Formula & Space group & Case & Method & Remark & Result \\
\hline
TiMoSeTe3 & P3m1 & - & DFT-PBEsol & - & DOS near EF (about ±0.4 eV) 0.462 states/eV per atom \\
TaTi2SiC4 & P3m1, #156 & boron on the carbon site (next to 3 Si and 1 Ta), 1 in every 16 substituted & rev-vdW-DF2 & - & DOS near EF (about ±0.4 eV) 0.244 states/eV per atom \\
face-centered cubic gold & - & - & LDA (VWN) & doubtful & DOS near EF (about ±0.4 eV) 0.361 states/eV per atom \\
Ge2MnTe4 & R-3m & Bi substituting for Mn, 1 in 4 & DFT (LDA) & - & DOS near EF (about ±0.4 eV) 0.411 states/eV per atom; spin polarization near the Fermi level 38.03 %; cell spin magnetic moment 9.972 μB; highest spin magnetic moment among all atomic sites 3.998 μB \\
Ba2Al3 & P-1 & Zn substituting for Al (site 1 of 2), 1 in 18 & DFT-PBEsol & - & DOS near EF (about ±0.4 eV) 0.635 states/eV per atom \\
MgHfPd2 & P63/mmc, #194 & - & DFT-HSE06 & - & DOS near EF (about ±0.4 eV) 0.493 states/eV per atom \\
Ti2TaC2N & P-3m1 & neutral Ta vacancy, 24-atom cell & DFT (LDA) & - & DOS near EF (about ±0.4 eV) 0.237 states/eV per atom \\
tungsten monoboride & P21/m, #11 & - & DFT-PBEsol & - & DOS near EF (about ±0.4 eV) 0.381 states/eV per atom \\
Ti2MoC2Si & P63mc, #186 & - & DFT-HSE06 & - & DOS near EF (about ±0.4 eV) 0.251 states/eV per atom \\
Fe2NiTe2 & - & sheet & DFT-r2SCAN & - & DOS near EF (about ±0.4 eV) 0.608 states/eV per atom; spin polarization near the Fermi level -27.62 %; highest spin magnetic moment among all atomic sites 3.140 μB \\
Ni3In2Se2 & R-3m & - & v2-sregTM & - & DOS near EF (about ±0.4 eV) 0.493 states/eV per atom \\
Hf4PdCu & Cmmm, #65 & neutral copper monovacancy, simulation box of 36 atoms & DFT-r2SCAN & - & DOS near EF (about ±0.4 eV) 0.635 states/eV per atom \\
Mn2CoB2 & Cmmm, #65 & nickel on the manganese site, doped with 8.33% nickel & DFT-PBEsol & - & DOS near EF (about ±0.4 eV) 0.753 states/eV per atom; spin polarization near the Fermi level -4.39 %; cell spin magnetic moment 27.63 μB; highest spin magnetic moment among all atomic sites 1.981 μB \\
Y4GeBi2Te & P2/m & - & HISS & - & DOS near EF (about ±0.4 eV) 0.124 states/eV per atom \\
TaNbW2 & F-43m, #216 & lead on the niobium site, 1 in every 8 substituted & vdW-DF-cx & doubtful & DOS near EF (about ±0.4 eV) 0.695 states/eV per atom \\
ScPd5Si & P4/mmm & Pb substituting for Si, 1 in 4 & DFT-PBEsol & - & DOS near EF (about ±0.4 eV) 0.245 states/eV per atom \\
InGaS2 & I4/mcm, #140 & neutral interstitial sulfur, simulation box of 32 atoms & r2SCAN-L & - & DOS near EF (about ±0.4 eV) 0.107 states/eV per atom \\
MnNi3 & P63/mmc & Co substituting for Mn, 1 in 6 & DFT-HSE06 & doubtful: the cells may be in different spin or electronic states, so their differences needn't come from the stated change & DOS near EF (about ±0.4 eV) 0.274 states/eV per atom; spin polarization near the Fermi level -29.89 %; cell spin magnetic moment 36.85 μB; highest spin magnetic moment among all atomic sites 4.053 μB \\
TaNb3C2N2 & P-6m2 & neutral Nb vacancy (next to 6 N), 32-atom cell & BEEF-vdW & - & DOS near EF (about ±0.4 eV) 0.395 states/eV per atom \\
Sr2Au2Ge3 & P21/m & - & optB88-vdW & - & DOS near EF (about ±0.4 eV) 0.349 states/eV per atom \\
V6RhPt & Pm-3, #200 & palladium on the rhodium site, 1 in every 4 substituted & HISS & - & DOS near EF (about ±0.4 eV) 0.650 states/eV per atom \\
TaRhNi2 & Amm2 & - & N12 & - & DOS near EF (about ±0.4 eV) 0.483 states/eV per atom \\
BaGa & P63/mmc & neutral Ga interstitial, 24-atom cell & DFT-HSE06 & doubtful & DOS near EF (about ±0.4 eV) 0.646 states/eV per atom \\
IrPdNi2Si2 & P4mm, #99 & - & DFT-r2SCAN & - & DOS near EF (about ±0.4 eV) 0.377 states/eV per atom \\